First-principles data

formula, symmetry, functional, avg. Bader vol. (Co) [Å3], avg. Bader vol. (Ga) [Å3], avg. Bader vol. (Al) [Å3]
AlCoGa, Pnma, DFT-r2SCAN, 18.5, 17.5, 8.1